Simulation summary

DFT-r2SCAN gives Ag3Y5Ca (Amm2) a mean nearest-neighbour (NN) distance of yttrium for a coordination number of 4 of 3.196 angstrom.
DFT-r2SCAN predicts that Pt4Y5 (C2/m) has a mean nearest-neighbour (NN) distance of yttrium for a coordination number of 4 of 2.932 angstrom.